Simulation summary

[DFT (PBE)] orthorhombic hafnium zirconate (HfZrO₄) (Pmmn, no. 59), (010) face, d_slab = 7.1 Å (remark: doubtful: it includes the strain energy of another functional's geometry): E_surf = 1.01 J/m²
[RPBE] rhombohedral SnCdSeTe (R3m, no. 160), neutral antisite Sn on the Se sublattice, 28-atom supercell, referenced to the pure elements (remark: doubtful: it includes the strain energy of another functional's geometry): E_f = 1.64 eV
[PET-OMat-S (machine-learned potential)] cubic PbLi₂Sn intermetallic (Fm3̄m, no. 225): formation enthalpy = -0.32 eV/atom
[DFT (PBE)] CuAu-ordered InGaP2 (P-4m2): K0 = 67 GPa